Task: estimate the r2SCAN molecular dynamics result for one impact of a neutral 8 eV He atom on bare W(100) slab (incident along the normal, on a line that passes 1.87 Å from W at the top and 1.94 Å from W at the top, slab at 0 K) (remark: one trajectory, not a mean).
Answer: greatest depth of the He (below the host's highest atom, negative above it) 0.19 Å, closest approach of the projectile to any W atom 1.36 Å and greatest recoil energy of any of the slab's W atoms 0.39 eV